Computed values

According to r²SCAN+D4, Bi7ScGe8Te20 in P3m1 has a net magnetic moment of 0.00 μB per atom.
According to DFT-r2SCAN, Cu2InGaS4 in I-42m has a net magnetic moment of 0.00 μB per atom.
According to DFT-r2SCAN, Ni₂Pd in I4₁/amd, #141 has a net magnetic moment of 0.67 μB per atom.
According to r²SCAN+rVV10, FeNb₄V₃Se₂₀ in Pm, #6 (remark: the magnetic order is undecided) has a net magnetic moment of 0.20 μB per atom.
According to r²SCAN+rVV10, AsSeS₅ in P1, #1 has a net magnetic moment of 0.00 μB per atom.
According to r²SCAN+rVV10, Cu₁₆Cd₈Sn₇ReTe₁₆S₁₆ in Fmm2, #42 (remark: the magnetic order is undecided) has a net magnetic moment of 0.02 μB per atom.
At the DFT-r2SCAN level, GdMg₂Cu in Cmcm, #63 (remark: the magnetic order is undecided) shows a net magnetic moment of 0.00 μB per atom.
At the DFT-HSE06 level, Cu2CdGeSe2S2 in C2 shows a net magnetic moment of 0.00 μB per atom.